Q: What does r²SCAN give for tetragonal Ni9GeAs2 (space group P4/mmm, #123)?
A: The As 4s electron count per atom (filled states) is 1.7, the normalized first moment of the occupied As 4s projected density of states about EF is -12.87 eV, the As 4p electron count per atom (filled states) is 3.7 and the normalized first moment of the occupied As 4p projected density of states about EF is -5.98 eV.

Task: estimate the r2SCAN+rVV10 result for orthorhombic La2ZrTe5 (space group Pnma, #62).
Answer: La 5d electron count per atom (filled states) 1.9, La 4f electron count per atom (filled states) 0.2, La 4f-band center vs. VBM (occupied states) -1.81 eV, Zr 4d electron count per atom (filled states) 2.8, Zr 4d-band center vs. VBM (occupied states) -2.66 eV and Te 5s electron count per atom (filled states) 1.7

Task: estimate the r²SCAN result for Pd3Pt4Ge (space group I4/mmm).
Answer: Ge 4p electron count per atom (filled states) 2.6 and normalized first moment of the occupied Ge 4p projected density of states about EF -5.24 eV

Task: estimate the r²SCAN result for tetragonal TaNb2VN (space group P4/mmm, #123).
Answer: Ta 5d electron count per atom (filled states) 3.9, normalized first moment of the occupied Ta 5d projected density of states about EF -1.84 eV, Nb 4d electron count per atom (filled states) 4.1, normalized first moment of the occupied Nb 4d projected density of states about EF -2.27 eV, V 3d electron count per atom (filled states) 3.7 and normalized first moment of the occupied V 3d projected density of states about EF -2.13 eV

Task: estimate the r2SCAN+rVV10 result for tetragonal Y5PtTe4 (space group I4/mmm, #139).
Answer: Y 4d electron count per atom (filled states) 2.1, normalized first moment of the occupied Y 4d projected density of states about EF -3.00 eV, Pt 5d electron count per atom (filled states) 9.0, normalized first moment of the occupied Pt 5d projected density of states about EF -3.66 eV, Te 5s electron count per atom (filled states) 1.6 and normalized first moment of the occupied Te 5s projected density of states about EF -12.53 eV

Task: estimate the r²SCAN result for cubic La2InGa (space group Fm-3m, #225).
Answer: In 5p electron count per atom (filled states) 1.9, normalized first moment of the occupied In 5p projected density of states about EF -1.44 eV, Ga 4s electron count per atom (filled states) 1.3, normalized first moment of the occupied Ga 4s projected density of states about EF -5.83 eV, Ga 4p electron count per atom (filled states) 1.9 and normalized first moment of the occupied Ga 4p projected density of states about EF -1.41 eV

Task: estimate the r²SCAN result for rhombohedral Ba2Mg12Zn5 (space group R-3m, #166).
Answer: Ba 5p electron count per atom (filled states) 6.0, normalized first moment of the occupied Ba 5p projected density of states about EF -13.69 eV, Zn 3d electron count per atom (filled states) 10 and normalized first moment of the occupied Zn 3d projected density of states about EF -7.35 eV

Task: estimate the r2SCAN+rVV10 result for tetragonal Rb2CdCl2F2 (space group I4/mmm, #139).
Answer: F 2p electron count per atom (filled states) 5.8 and F 2p-band center vs. VBM (occupied states) -2.07 eV

Q: What does r²SCAN give for trigonal BaCaPd2As2 (space group P-3m1, #164)?
A: The As 4p electron count per atom (filled states) is 4.2 and the normalized first moment of the occupied As 4p projected density of states about EF is -2.48 eV.

Task: estimate the r²SCAN result for tetragonal BaSrGa2 (space group P4/mmm, #123).
Answer: Ba 5p electron count per atom (filled states) 5.9, normalized first moment of the occupied Ba 5p projected density of states about EF -14.07 eV, Ga 4s electron count per atom (filled states) 1.7, normalized first moment of the occupied Ga 4s projected density of states about EF -5.62 eV, Ga 4p electron count per atom (filled states) 2.6 and normalized first moment of the occupied Ga 4p projected density of states about EF -1.07 eV

Task: estimate the r2SCAN+rVV10 result for La2AuN (space group Pnma).
Answer: La 5d electron count per atom (filled states) 1.8, normalized first moment of the occupied La 5d projected density of states about EF -2.58 eV, La 4f electron count per atom (filled states) 0.2, normalized first moment of the occupied La 4f projected density of states about EF -2.53 eV, Au 5d electron count per atom (filled states) 9.6 and normalized first moment of the occupied Au 5d projected density of states about EF -4.94 eV

Q: What does r2SCAN+U+rVV10 give for monoclinic K2LiVBr6 (space group C2/m, #12)?
A: The K 3p electron count per atom (filled states) is 6.0, the K 3p-band center vs. VBM (occupied states) is -12.48 eV, the V 3d electron count per atom (filled states) is 3.5, the V 3d-band center vs. VBM (occupied states) is -1.59 eV, the Br 4p electron count per atom (filled states) is 5.6 and the Br 4p-band center vs. VBM (occupied states) is -1.73 eV.

Task: estimate the r²SCAN result for NbNi12Ga3 (space group P4/mmm).
Answer: Nb 4d electron count per atom (filled states) 4.4, normalized first moment of the occupied Nb 4d projected density of states about EF -3.58 eV, Ni 3d electron count per atom (filled states) 8.8, normalized first moment of the occupied Ni 3d projected density of states about EF -2.01 eV, Ga 4s electron count per atom (filled states) 1.3 and normalized first moment of the occupied Ga 4s projected density of states about EF -7.44 eV

Task: estimate the r²SCAN result for Ba2Mn2OSe2F2 (space group I4/mmm).
Answer: Se 4p electron count per atom (filled states) 5.2, Se 4p-band center vs. VBM (occupied states) -2.78 eV, F 2p electron count per atom (filled states) 5.7 and F 2p-band center vs. VBM (occupied states) -5.43 eV

Q: What does r2SCAN+rVV10 give for monoclinic C4H10Co2Cs2O12P4 (space group P21/c, #14)?
A: The C 2p electron count per atom (filled states) is 3.2, the C 2p-band center vs. VBM (occupied states) is -5.60 eV, the P 3p electron count per atom (filled states) is 1.2, the P 3p-band center vs. VBM (occupied states) is -6.53 eV, the O 2p electron count per atom (filled states) is 5.1 and the O 2p-band center vs. VBM (occupied states) is -4.49 eV.

Task: estimate the r²SCAN result for Au4Al (space group I4/m).
Answer: Au 5d electron count per atom (filled states) 9.7, normalized first moment of the occupied Au 5d projected density of states about EF -4.82 eV, Al 3p electron count per atom (filled states) 2.5 and normalized first moment of the occupied Al 3p projected density of states about EF -4.81 eV

Task: estimate the r²SCAN result for monoclinic Co2Ni5Pd2 (space group C2/m, #12).
Answer: Co 3d electron count per atom (filled states) 7.7, normalized first moment of the occupied Co 3d projected density of states about EF -2.91 eV, Ni 3d electron count per atom (filled states) 8.8, normalized first moment of the occupied Ni 3d projected density of states about EF -2.19 eV, Pd 4d electron count per atom (filled states) 9.3 and normalized first moment of the occupied Pd 4d projected density of states about EF -3.73 eV

Q: What does r2SCAN+rVV10 give for tetragonal Cs2EuBr2Cl2 (space group I4/mmm, #139)?
A: The Cs 5p electron count per atom (filled states) is 6.0, the Cs 5p-band center vs. VBM (occupied states) is -10.38 eV, the Eu 5d electron count per atom (filled states) is 1.1, the Eu 4f electron count per atom (filled states) is 7.0, the Eu 4f-band center vs. VBM (occupied states) is -0.11 eV and the Br 4p electron count per atom (filled states) is 5.6.

Task: estimate the r²SCAN result for tetragonal La2Au4ZnAl3 (space group P-4m2, #115).
Answer: Zn 3d electron count per atom (filled states) 10, normalized first moment of the occupied Zn 3d projected density of states about EF -7.39 eV, Al 3p electron count per atom (filled states) 2.4 and normalized first moment of the occupied Al 3p projected density of states about EF -2.87 eV

Q: What does r2SCAN+rVV10 give for LiAgPbI4 (space group Imma)?
A: The Ag 4d electron count per atom (filled states) is 9.9, the Ag 4d-band center vs. VBM (occupied states) is -2.64 eV, the Pb 6s electron count per atom (filled states) is 2.0, the Pb 6s-band center vs. VBM (occupied states) is -6.91 eV, the Pb 6p electron count per atom (filled states) is 1.6 and the I 5p electron count per atom (filled states) is 5.4.

Task: estimate the r2SCAN+rVV10 result for monoclinic C2H6CsF2Ga (space group C2/c, #15).
Answer: Cs 5p electron count per atom (filled states) 6.0, Cs 5p-band center vs. VBM (occupied states) -6.17 eV, Ga 4s electron count per atom (filled states) 0.7, Ga 4s-band center vs. VBM (occupied states) -4.56 eV, Ga 4p electron count per atom (filled states) 1.0 and Ga 4p-band center vs. VBM (occupied states) -3.32 eV

Task: estimate the r2SCAN+U result for K3Mn4F12 (space group Im-3m).
Answer: K 3p electron count per atom (filled states) 6.0, normalized first moment of the occupied K 3p projected density of states about EF -12.92 eV, Mn 3d electron count per atom (filled states) 5.0, normalized first moment of the occupied Mn 3d projected density of states about EF -3.07 eV, F 2p electron count per atom (filled states) 5.7 and normalized first moment of the occupied F 2p projected density of states about EF -4.94 eV

Q: What does r²SCAN give for tetragonal CeAcPa2O8 (space group I-4m2, #119)?
A: The Ce 5d electron count per atom (filled states) is 1.1, the Ce 5d-band center vs. VBM (occupied states) is -5.51 eV, the Ce 4f electron count per atom (filled states) is 1.1, the Ce 4f-band center vs. VBM (occupied states) is -0.86 eV, the Ac 6d electron count per atom (filled states) is 1.1 and the Ac 6d-band center vs. VBM (occupied states) is -5.47 eV.

Q: What does r2SCAN+rVV10 give for orthorhombic KH2SeI (space group Pmma, #51)?
A: The K 3p electron count per atom (filled states) is 6.0, the K 3p-band center vs. VBM (occupied states) is -12.52 eV, the H 1s electron count per atom (filled states) is 0.7, the H 1s-band center vs. VBM (occupied states) is -4.44 eV, the Se 4p electron count per atom (filled states) is 4.4 and the I 5p electron count per atom (filled states) is 5.7.